Calculated properties

O on N's site in a stack of monoclinic ZrO2(010) between TiN(001) electrodes with 5.5 more O per nm², in the electrode, 4.3 Å from interface 1, coordinated by 6 Ti, 9.2×10¹³ cm⁻² | DFT-HSE06 (remark: one site in one model) | Bader charge of the O atom: -1.49 e
GaN(11-20) surface without adsorbates, neutral O atom on N's site, periodic surface cell, 1.14 nm² | r²SCAN+rVV10 (remark: the dopant has lost some of that site's bonds) | Bader charge of the O atom (in the second atomic layer): -1.35 e
O in place of N in a stack of (010) monoclinic HfO2 between (001) TiN electrodes, outermost electrode layer at interface 1, site coordinated by 5 Ti, 9.4×10¹³ cm⁻² | DFT-PBEsol (remark: one site in one model) | Bader charge of the O atom: -1.34 e
interstitial O in a stack of monoclinic HfO2(010) between Mo(110) electrodes with 5.6 more O per nm², electrode side of interface 1, 3.3 Å from the interface, 9.4×10¹³ /cm² | DFT-HSE06 (remark: one site in one model) | Bader charge of the O atom: -1.32 e
O in place of N in a stack of (001) monoclinic HfO2 between (001) TaN electrodes, outermost electrode layer at interface 1, site coordinated by 5 Ta, 7.5×10¹³ cm⁻² | LAK (remark: one site in one model; unstable Bader basins) | Bader charge of the O atom: -1.41 e